Calculated properties

compound & space group & system & theory & result \\
\hline
YbZn11 & I41/amd & - & r2SCAN & avg. Bader vol. (Yb) 17.2 Å3; avg. Bader vol. (Zn) 15.1 Å3 \\
Rb2PaSnSe4 & P2/m & 119Sn Mössbauer spectrum & r2SCAN+rVV10 & isomer shift at Sn nuclei (CaSnO₃ or SnO₂ standard) 3.88 mm/s; Sn quadrupole splitting -0.17 mm/s; principal component of the electric field gradient at the tin site 2.11 ×10²¹ V/m²; EFG asymmetry parameter η at the Sn site 0.06 \\